Computed values

Calculations on a surface W atom (bonded to H and 10 W; level with the adsorbate-free surface's top heavy atom; one of 2 alike) beside reacted HexSH (split into C6H13S (on W) and H (on W)) on uncovered (110) face of tungsten (0.88 nm⁻² coverage) with r2SCAN on r2SCAN+rVV10 geometries (remark: other products may be lower) yield a ground-state Bader charge of W of 0.12 e, a final-state Bader charge of W, including the core-hole charge of -0.47 e and a range (max − min) of W 4f7/2 shifts over like atoms in the initial-state approximation of 0.07 eV.
Calculations on N on Se's site next to a vacancy of Se in 2H-WSe2 (P63/mmc) (2H polytype, at the measured lattice, charge +1) with r²SCAN yield a mean Bader charge per atom for 3 W atoms lying 1.9 Å from the defect center of 1.30 e, a mean Bader charge per atom for 6 Se atoms lying 3.6 Å from the defect center of -0.52 e and a mean Bader charge per atom for 6 Se atoms lying 3.7 Å from the defect center of -0.55 e.